DD-PBE0 on r2SCAN geometries run on extra Ru atom in amorphous SiO₂ with one OH group per six Si, charge state 0, averaged over the lowest-energy site in each cell (remark: not checked against measurements; the glass is a bond-switching model) finished: incorporation energy relative to an isolated Ru atom = -1.17 eV
BEEF-vdW on rescaled rev-vdW-DF2 geometries run on phosphorus replacing one titanium atom 2.8 Å below the C54 TiSi₂(131) surface terminated by silicon and titanium, cell edges a₀ < b₀ < c₀, P sits off the site in the optimized structure (remark: the same calculation in rev-vdW-DF2 missed its lab check on pure metals; metastable, as a structure with a displaced host atom lies lower) finished: P-on-Ti defect formation energy E_f (chemical potentials: gas-phase PH₃ − 3/2 H₂ for P, elemental solid for Ti) = 3.37 eV, E_seg (vs. equivalent site 4.6 Å deep, negative when this site is preferred) = -0.24 eV
rev-vdW-DF2 run on iPrOH adsorbed on bare CoSi2(111), ending in a Si-Co-Si trilayer, molecularly adsorbed at 0.91 per nm² finished: minimum O-Si distance between adsorbate O and surface Si = 1.91 Å
LC-ωPBE-D3(BJ)/SMD//B3LYP-D4 run on reaction of water with Si(OH)₃–CH₂SiH₃ (model compound for SiC or SiCO) that cleaves the Si–C linkage in aqueous solution, no further explicit waters, etchant at 1 mol/L, direct path with no adduct (remark: this method missed its lab check; the change with temperature is unreliable) finished: log10 of the pseudo-first-order Eyring rate constant per bond in s⁻¹ at 80 °C in pure water = -18.4, log10 of the pseudo-first-order Eyring rate constant per bond in s⁻¹ at 160 °C in pure water = -13.6
LAK + Landauer transport run on Σ75 (3 4̄ 0)/(2 1̄1 10) asymmetric GB (52.2°) of CsCl-type RuAl with Al occupying Ru sites, 1.5 antisites per square nanometer, most stable of the structures examined (remark: the same calculation in r2SCAN missed its lab check on pure metals' clean boundaries; includes any change in the boundary's own structure) finished: ΔRA relative to the clean boundary = 0.219 fΩ m²
r2SCAN+rVV10 run on Co_5/WC(0001)-W (clean surface, W-terminated), lowest-energy structure found, unreacted with the surface (remark: this method missed its lab check) finished: island binding energy per atom with respect to well-separated adatoms (> 0 if bound) = 0.16 eV, E_(N−1) + E1 − EN (adsorbed clusters and isolated adatom) = 0.48 eV, cluster binding energy per atom with respect to atoms in vacuum (> 0 if bound) = 4.60 eV, ΔE of fission into supported clusters of size 3 and 2 = 0.75 eV
r2SCAN run on amorphous In-Ga-Zn-O (In:Ga:Zn = 4:2:3), O atom (bonded to 3 In; 3.04 Å from the defect) at an O vacancy (charge 0; the missing O was bonded to 1 In, 1 Ga and 1 Zn; nearest metals Ga at 1.5 Å, Zn at 1.6 Å, In at 2.1 Å, In at 3.2 Å and In at 3.4 Å) (remark: not checked against measurements; a learned potential made the glass; with the core hole its sign may differ) finished: O 1s binding energy shift in the initial-state approximation, relative to the O mean in the pristine film = -0.19 eV, O 1s BE shift (initial state only, same atom, defective minus pristine) = 0.18 eV
transition-state theory with Eckart tunneling on CCSD(T)//ωB97X-D3(BJ) run on the gas-phase ligand exchange IrCl3 + Si2H6 → IrHCl2 + SiH3SiH2Cl (remark: not checked against measurements; in ωB97M-V at 300 °C it's limited by collisions, so only an upper bound; overstated, as the saddle lies below the reactants; strong spin-orbit coupling is left out; its basis overbinds saddles with such heavy atoms, so the barrier is probably too low) finished: log10 of the high-pressure-limit rate constant (cm³ molecule⁻¹ s⁻¹) at 100 °C = -9.5, log10 of the high-pressure-limit rate constant (cm³ molecule⁻¹ s⁻¹) at 200 °C = -9.5, log10 of the high-pressure-limit rate constant (cm³ molecule⁻¹ s⁻¹) at 300 °C = -9.4, log10 of the high-pressure-limit rate constant (cm³ molecule⁻¹ s⁻¹) at 400 °C = -9.4
optB88-vdW//r2SCAN+rVV10 run on clean Cu(111) surface, reaction SiMe3(NMe2) → C5H14NSi* + H* (by C-H scission; SiMe3(NMe2) = (dimethylamino)trimethylsilane), 0.88 nm² surface unit cell (remark: r2SCAN+rVV10 missed its lab check on barriers) finished: activation energy from the adsorbed state = 0.94 eV, saddle-point energy relative to the isolated reactants = 0.13 eV
LAK on r2SCAN geometries run on amorphous Ga2O3, Ga atom (neighbours O at 1.84, 1.84, 1.85 and 1.86 Å; nearest metal Ga at 3.09 Å; 4.5 Å from the defect) at an O vacancy holding one H (charge 0; as H on metal; the missing O was bonded to 3 Ga; nearest metals Ga at 1.8 Å, Ga at 2.0 Å, Ga at 2.2 Å, Ga at 3.2 Å and Ga at 3.3 Å) (remark: not checked against measurements; a learned potential made the glass; the isotropic part lacks core polarization; this form is never the stable one in HSE06) finished: a_iso for ⁶⁹Ga = 115 MHz, principal hyperfine parameter Aii(⁶⁹Ga), smallest by absolute value = 111 MHz, ⁶⁹Ga hyperfine principal value (intermediate in magnitude) = 111 MHz, largest-magnitude principal component of the gallium-69 hyperfine interaction = 121 MHz
RPBE//rev-vdW-DF2 run on reaction Al(C2H5)(acac)* → Al(acac)* + C2H5* on Al/Rh-terminated RhAl(110), acac: acetylacetonate (remark: this method puts whole depositions too far uphill) finished: surface reaction energy ΔE, each adsorbate in its own cell = -0.64 eV
PBE0-D3(BJ)//ωB97X-D3(BJ) run on gaseous Se(NH2)(NEtMe), name: amido(ethylmethylamido)selenium (remark: not checked against measurements) finished: vertical ionisation energy (VIE) = 8.35 eV
r2SCAN run on B3-type GaN with cation-site occupancies of 12.5% Mg and 12.5% Si, no applied stress, one SQS realization with cell contents Ga₃₆Mg₆Si₆N₄₈ (remark: not checked against measurements) finished: energy above the wurtzite phase = -16.9 meV per formula unit
r2SCAN-D4//ωB97X-D3(BJ) run on the gas-phase dissociative ionization e⁻ + SnMe3(OSiH3) → SnMe3⁺ + SiH3O + 2 e⁻ (remark: not checked against measurements) finished: thermodynamic energy threshold E_thr at 0 K = 10.56 eV
r2SCAN+rVV10 run on AlN(101̄0) fully covered with Al-NH₂ and N-H groups (one NH₂ per top Al, one H per top N), C atom (in C6H18HfN3; bonded to 3 H and N; one of 6 alike) of the adsorbed product of the step N-H* + Hf(NMe2)4 → N-Hf(NMe2)3* + HNMe2, adsorption density 1.08 nm⁻² (remark: the product may have lower forms) finished: distance from C to its nearest bonded H neighbour = 1.09 Å, length of the longest carbon–hydrogen bond = 1.10 Å, C–N bond length = 1.45 Å, height along the surface normal, measured from the adsorbate-free slab's topmost heavy atom = 2.8 Å
transition-state theory on rev-vdW-DF2//r2SCAN+rVV10 run on a-Si₃N₄ surface bearing 4.3 NH₂ groups and 4.3 NH groups per nm², reaction RuO4 → RuO4* (in which the surface's Si-N bond parts) at a full inhibitor layer of butylamine (bound by BuNH2 → C4H11N*; 1.7 per nm²), lateral cell area 1.16 nm², under 10 Pa of gas (remark: not checked against measurements; from a constrained structure, not a true saddle; its edge-sharing tetrahedra may be unusually reactive; one patch of a glass that a learned potential made; the adsorbed precursor is ionized, so this holds only at about one per cell; the slab has a lower form; with estimated vibrations) finished: log10 k_fwd (k_fwd in s⁻¹, adsorbed reactant) at 250 °C = -28.4
TASK run on interstitial H near the interface of Al2O3 on As-terminated In0.5Ga0.5As(001), 0.3 Å into the amorphous Al2O3 from interface 2, the lower As-terminated (001) face of In0.5Ga0.5As against Al2O3, bonded to 1 O at charge +1, bonded to 2 Al at charge -1 (remark: one site in one model; shallow levels aren't counted; includes a wider rearrangement of the stack; its depth differs with its charge) finished: lowest-energy charge state with the Fermi level at the In₀.₅Ga₀.₅As valence band edge = 1 e, stable charge state at the CBM of In₀.₅Ga₀.₅As = -1 e
RPBE//rev-vdW-DF2 run on reaction Al(CH3)3* → Al(CH3)2* + CH3* on Al/Ni-terminated NiAl(110) precovered with 1.2 iPr-amd per nm², 1.64 nm² cell, iPr-amd: N,N'-diisopropylacetamidinate (remark: the saddle has no imaginary mode on a rigid slab; the clean surface's cell may differ in width) finished: transition-state destabilisation relative to the clean surface, both energies referenced to the gas (positive = less stable) = 1.35 eV
PBE0-D3(BJ) run on gas-phase reaction [Al(NCO)3]2 → 2 Al(NCO)3 (remark: not checked against measurements) finished: dissociation enthalpy at 298 K = 193.0 kJ mol⁻¹, ΔS_rxn at 298 K and 1 bar = 199 J/(mol K)
HSE06 on r2SCAN+rVV10 geometries run on free-standing Hf₀.₅Zr₀.₅O₂ slab (parent phase: antipolar orthorhombic Pbca, orientation: (100), cation layers: 6), indexed on a 10.0 × 5.2 × 5.1 Å cell, Hf and Zr in alternate planes, in-plane lattice relaxed, with areas as cut, bare (remark: not checked against measurements; the k-mesh can miss a band edge) finished: depth of the bulk conduction band minimum below the mean vacuum level of the two faces = 3.09 eV
HISS run on interstitial O in amorphous In-Ga-Zn oxide (In:Ga:Zn = 1:3:2), at a site where it rests at charge 0 as a peroxide ion, with O bonded to Ga at 1.87 Å, Zn at 2.03 Å, and O bonded to Zn at 2.13 Å, In at 2.20 Å, Fermi level at the conduction band minimum, against ½O2 (remark: a learned potential made the glass; not checked against measurements, and a related check on crystals missed; one site in one model) finished: formation energy in charge state -2 = -2.09 eV
r2SCAN+rVV10 run on ethanol on the clean Ni(111) surface, molecularly adsorbed at 1.20 per nm² finished: minimum O-Ni distance between adsorbate O and surface Ni = 2.10 Å, maximum change in C–O bond length upon adsorption = 0.027 Å
r2SCAN+rVV10//rev-vdW-DF2 run on dissociation of adsorbed HN(CH₃)₂ into N(CH₃)₂* and H* on Al-terminated θ-CuAl₂(001) (remark: not checked against measurements) finished: surface reaction energy ΔE, each adsorbate in its own cell = 0.03 eV
HSE06 run on zinc-blende Si₀.₅Ge₀.₅, Hᵢ-B_{Ge} pair, an ordered alloy, charge -1, spin 1/2, about C3v symmetry, nucleus: B with 1 H at 1.32 Å and 3 Si at 2.05 Å, part of the defect, 3.06 Å from the atom with the most spin (remark: this charge is never the stable one; probably depends on the cell's size; in a test radical the isotropic part was over 25% off the all-electron value) finished: smallest-magnitude principal value of the ¹¹B hyperfine tensor = 64.7 MHz, intermediate-magnitude principal value of the ¹¹B hyperfine tensor = 64.7 MHz, boron-11 HFC principal value (largest in magnitude) = 87.3 MHz, core polarisation term of the ¹¹B isotropic HFCC = -8.75 MHz
rev-vdW-DF2//r2SCAN+rVV10 run on Au(100) + 8.9 Br/nm² (adsorbed on the bare surface), removal of one surface atom as AuBr3(g), surface unit cell of 1.34 nm² (remark: not checked against measurements; a rebuilt layer, which a real surface needn't reach; an upper bound) finished: energy cost of removal at the easiest site found, with any ligands abstracted from the surface = 2.03 eV
RPBE//rev-vdW-DF2 run on PtCl₂* + H* → PtCl* + HCl* on the Si-terminated PtSi(011) surface (b < a < c) (remark: this method puts whole depositions too far uphill) finished: surface reaction energy ΔE, each adsorbate in its own cell = 1.21 eV
r2SCAN ΔSCF on r2SCAN+rVV10 geometries run on Si(100)-(2×1), with one H on each dimer atom, O atom (in ClOS; bonded to S, and to Si of the surface) of reacted SOCl2 (split into ClOS (on Si) and Cl (on Si)), coverage 0.85 per nm² (remark: its lab check passed, but had no case like this; other products may be lower) finished: O 1s XPS peak position on a binding-energy scale zeroed at the adsorbate-free surface's vacuum level and calibrated with one measured line = 537.00 eV
DD-RSH-CAM run on CuAu-ordered Ga₀.₅Al₀.₅As (space group P4̄m2), point defect Ge_{Ga}, ordered alloy (remark: not converged with the cell's size; a lower state may be missing; a charge may not be stable; this method missed its lab check) finished: charge-state transition level (+/0) referenced to the VBM = 1.75 eV, charge-state transition level (+/0) under the CBM = 0.29 eV, charge-state transition level (0/-) referenced to the VBM = 1.92 eV, charge-state transition level (0/-) under the CBM = 0.12 eV
optB88-vdW//rev-vdW-DF2 run on reaction of adsorbed Ta(NH)F₅ with adsorbed H to form adsorbed Ta(NH)F₄ and HF on the N-terminated (101̄1) surface of ε-TaN (remark: the same calculation in rev-vdW-DF2 missed its lab check; freeing the products takes more than this barrier; the barrier may be far too high, as the path may not begin at the reactant's lowest pose; only an estimate, as no saddle converged; a reactant or product has no intact minimum) finished: activation energy Ea (reference: reactants adsorbed separately) = 1.39 eV
optB88-vdW//rev-vdW-DF2 run on bond scission of adsorbed CH₃C(O)NCH that gives CH₃C(O)NC* and H* on cobalt (0001) (remark: not checked against measurements) finished: surface reaction energy ΔE, each adsorbate in its own cell = -0.29 eV
LAK on r2SCAN geometries run on amorphous In-Ga-Zn-O (In:Ga:Zn = 2:1:3), Ga atom (bonded to 3 O; to 4 O without the defect; 1.34 Å from the defect) at an O vacancy holding one H (charge -1; as H on metal; the missing O was bonded to 1 In, 2 Ga and 1 Zn; nearest metals Ga at 1.3 Å, In at 1.7 Å, Zn at 2.7 Å, Ga at 3.1 Å and Zn at 3.3 Å) (remark: such values missed their lab check; a learned potential made the glass; metals trap two of the electrons, and in HSE06 such forms are almost never as stable as charge +1) finished: C_Q(⁷¹Ga) = 18.3 MHz
r2SCAN+rVV10 run on freestanding (001)-oriented ZrO₂ thin film 12 cation layers thick, cut from the ferroelectric orthorhombic Pca2_1 phase, [001] polar axis, 1×2 in-plane supercell, 1 extra O²⁻ on the positive surface and 1 missing from the negative surface per 53 Å² (remark: not checked against measurements) finished: mean d(M–O_2c) at the P⁺ surface = 1.99 Å, mean net Bader charge of O coordinated to 2 metal atoms at the positive polar face = -1.27 e, mean d(M–O_4c) at the P⁺ surface = 2.25 Å, mean net Bader charge of O coordinated to 4 metal atoms at the positive polar face = -1.38 e